| Formula | Case | Functional | Remark | Result |
|---|---|---|---|---|
| clean Ge(100)-p(2×2) surface with asymmetric dimers | surface Ge atom (bonded to 3 Ge, and to N of the adsorbate; 0.6 Å below the adsorbate-free surface's top heavy atom) beside intact adsorbed HNMe2, adsorbate coverage of 0.78 per nm² | r2SCAN ΔSCF on r2SCAN+rVV10 geometries | a 3p hole stands in for the 3d one | Ge 3d5/2 BE (vs. E_vac of the adsorbate-free surface, one-point calibration to experiment) 34.16 eV; binding energy offset of the germanium 3d5/2 photoemission peak from the substrate's own peak 0.36 eV; initial-state Ge 3d5/2 chemical shift referenced to the substrate signal 0.21 eV; final-state term of ΔE_B(Ge 3d5/2) relative to the substrate peak 0.15 eV |
| bare Si0.5Ge0.5(100), with buckled dimers (p(2×2)) | surface Ge atom (bonded to 3 Si, and to C of the adsorbate; 0.5 Å below the adsorbate-free surface's top heavy atom) beside intact adsorbed RuCp2, coverage 0.82 per nm² | HSE06 ΔSCF on r2SCAN+rVV10 geometries | its lab check passed, but had no case like this; one random arrangement of the alloy; partly dissociated, with a bond stretched by over 18%; a 3p hole stands in for the 3d one | Ge 3d5/2 BE (vs. E_vac of the adsorbate-free surface, one-point calibration to experiment) 33.94 eV; binding energy offset of the germanium 3d5/2 photoemission peak from the substrate's own peak 0.00 eV |